Calculated properties

LaZnAl (C2/m), (100)-oriented surface, 7.6 Å slab
functional: HSE06
remark: doubtful: it includes the strain energy of another functional's geometry
surface energy: 1.27 J m-2

HfTaNb4N6 (P-6m2), O substituting for N (next to 3 Nb and 3 Ta), 1 in 24
functional: r2SCAN
density of states N(E) averaged over approximately EF ± 0.4 eV: 0.191 states/eV per atom

MgPt2Ga (I4/mmm)
functional: HSE06
density of states N(E) averaged over approximately EF ± 0.4 eV: 0.192 states/eV per atom

Ca3Zn4 (Immm)
functional: MACE-MPA-0 (machine-learned potential)
mean atomic volume: 24.6 Å^3/atom

La2Ni4AgP3 (P-4m2), neutral Ag-on-Ni antisite defect (AgNi) (site 1 of 3), 30-atom supercell, referenced to the pure elements
functional: r²SCAN+rVV10
ΔEf: 1.15 eV

ordered In0.375Ga0.625N (Cm), neutral interstitial H atom (H_i), 32-atom supercell, referenced to the pure elements
functional: r2SCAN
ΔEf: 1.89 eV

RhNiCu2 (R-3m)
functional: PBEsol
computed bandgap energy: 0.00 eV

LaCoSb2 (P4/nmm)
functional: HISS
density of states N(E) averaged over approximately EF ± 0.2 eV: 0.258 states/eV per atom
spin polarization near the Fermi level: 7.04 %
max. atomic spin moment ms: 1.933 Bohr magnetons

La2Pd4CuGa3 (P-4m2), neutral Ga-on-Pd antisite defect (GaPd) (site 2 of 3), cell size N_atoms = 30
functional: PBEsol
density of states N(E) averaged over approximately EF ± 0.4 eV: 0.607 states/eV per atom

normal spinel magnesium aluminate, Cu substituting for Mg (CuMg), 1 of 8 replaced
functional: SevenNet-l3i5 (machine-learned potential)
energy of substitution: 4.95 eV

Ga5BAs6 (Cm), neutral Ga vacancy defect (VGa) (site 4 of 5), 72-atom supercell, referenced to the pure elements
functional: HSE06
remark: doubtful: it includes the strain energy of another functional's geometry
ΔEf: 3.66 eV

barium zincate (Pna2_1), (100)-oriented surface, 9.5 Å slab
functional: GAM
computed minimum direct band gap: 1.591 eV